DFT results

[LAK on r2SCAN geometries] amorphous InZnO_x (In/Zn = 5/1), Zn atom (bonded to 4 O; 3.33 Å from the defect) at an O vacancy holding one H (charge -1; as H on metal; the missing O was bonded to 3 In; nearest metals In at 1.9 Å, In at 2.0 Å, In at 3.4 Å, In at 3.5 Å and Zn at 3.5 Å) (remark: such values missed their lab check; a learned potential made the glass; it may ionize in a larger cell; metals trap two of the electrons, and in HSE06 such forms are almost never as stable as charge +1): electric quadrupole interaction constant C_Q(⁶⁷Zn) = 37.2 MHz
[LAK on r2SCAN geometries] amorphous GaZnO_x (Ga/Zn = 1/5), Zn atom (bonded to 4 O; 3.98 Å from the defect) at interstitial H (charge -1; as H on metal; nearest metals Zn at 1.5 Å, Zn at 2.0 Å, Zn at 2.7 Å, Zn at 2.8 Å and Zn at 3.0 Å) (remark: such values missed their lab check; a learned potential made the glass; usually not the lowest form at this charge): electric quadrupole interaction constant C_Q(⁶⁷Zn) = 24.4 MHz
[LAK on r2SCAN geometries] amorphous InZnO_x (In/Zn = 1/5), Zn atom (bonded to 4 O; 2.69 Å from the defect) at an O vacancy (charge 0; the missing O was bonded to 1 In and 3 Zn; nearest metals In at 2.1 Å, Zn at 2.2 Å, Zn at 2.5 Å, Zn at 2.7 Å and Zn at 3.1 Å) (remark: such values missed their lab check; a learned potential made the glass; it may ionize in a larger cell): electric quadrupole interaction constant C_Q(⁶⁷Zn) = -35.4 MHz
[r2SCAN meta-GGA] amorphous multicomponent oxide with In, Ga and Zn cations in a mole ratio of 1:3:6, Zn atom (bonded to 3 O; to 4 O without the defect; 2.01 Å from the defect) at an O vacancy holding one H (charge -1; as H on metal; the missing O was bonded to 1 Ga and 3 Zn; nearest metals Zn at 1.5 Å, Ga at 1.7 Å, Zn at 2.0 Å, Zn at 2.3 Å and Ga at 3.4 Å) (remark: such values missed their lab check; a learned potential made the glass; metals trap two of the electrons, and in HSE06 such forms are almost never as stable as charge +1): electric quadrupole interaction constant C_Q(⁶⁷Zn) = -16.9 MHz, η_Q = 0.81
[HSE06 on r2SCAN geometries] amorphous GaZnO_x (Ga/Zn = 1/2), Zn atom (bonded to 4 O; 2.95 Å from the defect) at interstitial H (charge -1; as a hydroxyl; nearest metals Zn at 2.4 Å, Zn at 2.4 Å, Zn at 2.4 Å, Zn at 2.7 Å and Ga at 2.9 Å) (remark: such values missed their lab check; a learned potential made the glass; it may ionize in a larger cell; metals trap two of the electrons, and in HSE06 such forms are almost never as stable as charge +1; includes a lasting rearrangement of the glass; the sign means little, as η is near 1): electric quadrupole interaction constant C_Q(⁶⁷Zn) = -11.7 MHz
[LAK on r2SCAN geometries] amorphous GaZnO_x (Ga/Zn = 2/1), Zn atom (bonded to 4 O; 3.85 Å from the defect) at an O vacancy holding one H (charge +1; as H on metal; the missing O was bonded to 3 Ga; nearest metals Ga at 1.8 Å, Ga at 1.9 Å, Ga at 2.8 Å, Ga at 3.5 Å and Ga at 3.7 Å) (remark: such values missed their lab check; a learned potential made the glass; includes a lasting rearrangement of the glass): electric quadrupole interaction constant C_Q(⁶⁷Zn) = 12.6 MHz
[HSE06 on r2SCAN geometries] amorphous GaZnO_x (Ga/Zn = 1/1), Zn atom (bonded to 4 O; 2.11 Å from the defect) at an O vacancy holding one H (charge +1; as H on metal; the missing O was bonded to 1 Ga and 3 Zn; nearest metals Zn at 2.0 Å, Zn at 2.0 Å, Ga at 2.1 Å, Zn at 2.1 Å and Ga at 3.2 Å) (remark: such values missed their lab check; a learned potential made the glass; the sign means little, as η is near 1): electric quadrupole interaction constant C_Q(⁶⁷Zn) = -23.5 MHz
[r2SCAN with semicore states] amorphous InZnO_x (In/Zn = 1/3), Zn atom (bonded to 4 O at 1.96 to 2.15 Å), quenched structure 5, no defects (remark: such values missed their lab check; a learned potential made the glass): electric quadrupole interaction constant C_Q(⁶⁷Zn) = 22.6 MHz
[r2SCAN meta-GGA] amorphous multicomponent oxide with In, Ga and Zn cations in a mole ratio of 1:2:1, Zn atom (bonded to 4 O; 3.65 Å from the defect) at an O vacancy (charge +2; the missing O was bonded to 2 Ga and 1 Zn; nearest metals Zn at 2.1 Å, Ga at 2.3 Å, Ga at 2.9 Å, Ga at 3.0 Å and Zn at 3.7 Å) (remark: such values missed their lab check; a learned potential made the glass): electric quadrupole interaction constant C_Q(⁶⁷Zn) = -23.2 MHz, η_Q = 0.70
[HSE06 on r2SCAN geometries] amorphous In-Ga-Zn oxide (In:Ga:Zn = 2:1:3), Zn atom (bonded to 4 O; 3.30 Å from the defect) at an O vacancy holding one H (charge +1; as H on metal; the missing O was bonded to 1 In and 2 Zn; nearest metals Zn at 1.8 Å, In at 2.0 Å, Zn at 2.6 Å, Zn at 3.4 Å and Zn at 3.4 Å) (remark: such values missed their lab check; a learned potential made the glass): electric quadrupole interaction constant C_Q(⁶⁷Zn) = -30.0 MHz
[LAK on r2SCAN geometries] InGaZnO4 quenched into the amorphous state at 270 K ps⁻¹, Zn atom (neighbours O at 2.00, 2.01 and 2.02 Å; H at 1.68 Å; nearest metal Zn at 3.05 Å; 1.68 Å from the defect) at two interstitial H from a split H2 (charge 0; as one H on metal and a hydroxyl; the metals nearest to either H are Zn at 1.7 Å, In at 2.1 Å, Zn at 2.5 Å, Zn at 2.5 Å and In at 2.7 Å) (remark: such values missed their lab check; a learned potential made the glass): electric quadrupole interaction constant C_Q(⁶⁷Zn) = -6.8 MHz, η_Q = 0.16
[LAK on r2SCAN geometries] amorphous InZnO_x (In/Zn = 1/1), Zn atom (bonded to 4 O at 1.89 to 2.05 Å), quenched structure 5, no defects (remark: such values missed their lab check; a learned potential made the glass; the sign means little, as η is near 1): electric quadrupole interaction constant C_Q(⁶⁷Zn) = -20.7 MHz
[HSE06 on r2SCAN geometries] amorphous In-Ga-Zn oxide (In:Ga:Zn = 2:3:1), Zn atom (bonded to 4 O; 2.32 Å from the defect) at an O vacancy (charge +2; the missing O was bonded to 1 In, 1 Ga and 1 Zn; nearest metals Zn at 2.3 Å, In at 2.4 Å, Ga at 2.6 Å, In at 3.0 Å and In at 3.2 Å) (remark: such values missed their lab check; a learned potential made the glass; includes a lasting rearrangement of the glass; the sign means little, as η is near 1): electric quadrupole interaction constant C_Q(⁶⁷Zn) = 15.5 MHz
[HSE06 on r2SCAN geometries] amorphous multicomponent oxide with In, Ga and Zn cations in a mole ratio of 1:1:4, Zn atom (bonded to 4 O; 2.85 Å from the defect) at an O vacancy (charge 0; the missing O was bonded to 1 In and 2 Zn; nearest metals Zn at 1.6 Å, Zn at 1.7 Å, In at 1.8 Å, Zn at 2.8 Å and In at 3.0 Å) (remark: such values missed their lab check; a learned potential made the glass): electric quadrupole interaction constant C_Q(⁶⁷Zn) = -16.0 MHz
[r2SCAN with semicore states] amorphous multicomponent oxide with In, Ga and Zn cations in a mole ratio of 3:2:1, Zn atom (bonded to 5 O at 2.02 to 2.21 Å), quenched structure 5, no defects (remark: such values missed their lab check; a learned potential made the glass): electric quadrupole interaction constant C_Q(⁶⁷Zn) = 21.4 MHz
[r2SCAN meta-GGA] amorphous InZnO_x (In/Zn = 1/2), Zn atom (bonded to 4 O; 3.58 Å from the defect) at an O vacancy (charge 0; the missing O was bonded to 2 In and 1 Zn; nearest metals Zn at 1.6 Å, In at 1.7 Å, In at 1.8 Å, In at 3.3 Å and Zn at 3.6 Å) (remark: such values missed their lab check; a learned potential made the glass): electric quadrupole interaction constant C_Q(⁶⁷Zn) = -18.1 MHz, η_Q = 0.53
[r2SCAN meta-GGA] amorphous multicomponent oxide with In, Ga and Zn cations in a mole ratio of 5:1:6, Zn atom (bonded to 3 O; to 4 O without the defect; 1.52 Å from the defect) at an O vacancy (charge 0; the missing O was bonded to 4 Zn; nearest metals Zn at 1.5 Å, Zn at 1.6 Å, Zn at 1.7 Å, Zn at 2.9 Å and Zn at 3.2 Å) (remark: such values missed their lab check; a learned potential made the glass; the sign means little, as η is near 1): electric quadrupole interaction constant C_Q(⁶⁷Zn) = -9.4 MHz, η_Q = 0.99
[LAK on r2SCAN geometries] amorphous multicomponent oxide with In, Ga and Zn cations in a mole ratio of 3:1:1, Zn atom (bonded to 4 O; to 5 O without the defect; 2.27 Å from the defect) at an O vacancy (charge +2; the missing O was bonded to 2 In, 1 Ga and 1 Zn; nearest metals Zn at 2.3 Å, In at 2.5 Å, In at 2.7 Å, Ga at 2.9 Å and In at 3.1 Å) (remark: such values missed their lab check; a learned potential made the glass): electric quadrupole interaction constant C_Q(⁶⁷Zn) = 19.1 MHz
[r2SCAN with semicore states] amorphous In-Ga-Zn oxide (In:Ga:Zn = 1:1:2), Zn atom (bonded to 4 O at 1.90 to 2.05 Å) (the higher in coupling of 2 such), defect-free, quenched sample 7 (remark: such values missed their lab check; a learned potential made the glass): electric quadrupole interaction constant C_Q(⁶⁷Zn) = 20.4 MHz
[r2SCAN with semicore states] amorphous In-Ga-Zn oxide (In:Ga:Zn = 4:1:1), Zn atom (bonded to 4 O at 1.86 to 2.04 Å), defect-free, quenched sample 6 (remark: such values missed their lab check; a learned potential made the glass): electric quadrupole interaction constant C_Q(⁶⁷Zn) = -27.4 MHz
[HSE06 on r2SCAN geometries] amorphous multicomponent oxide with In, Ga and Zn cations in a mole ratio of 3:1:2, Zn atom (bonded to 4 O; 2.89 Å from the defect) at an O vacancy with one H 2.8 Å away (charge -1; as H on metal; the missing O was bonded to 1 In, 1 Ga and 2 Zn; the metals nearest to the vacant site are Ga at 1.5 Å, In at 1.8 Å, Zn at 2.7 Å, Zn at 2.9 Å and Zn at 3.0 Å) (remark: such values missed their lab check; a learned potential made the glass; it may ionize in a larger cell; metals trap two of the electrons, and in HSE06 such forms are almost never as stable as charge +1; the sign means little, as η is near 1): electric quadrupole interaction constant C_Q(⁶⁷Zn) = -13.4 MHz
[r2SCAN meta-GGA] amorphous GaZnO_x (Ga/Zn = 5/1), Zn atom (with a share of the trapped electrons; neighbours O at 1.96, 2.00 and 2.09 Å; nearest metal Ga at 2.45 Å; 3.05 Å from the defect) at interstitial H (charge -1; as a hydroxyl; nearest metals Ga at 2.3 Å, Ga at 2.6 Å, Ga at 2.7 Å, Zn at 3.0 Å and Ga at 3.2 Å) (remark: such values missed their lab check; a learned potential made the glass; metals trap two of the electrons; includes a lasting rearrangement of the glass): electric quadrupole interaction constant C_Q(⁶⁷Zn) = 19.6 MHz, η_Q = 0.60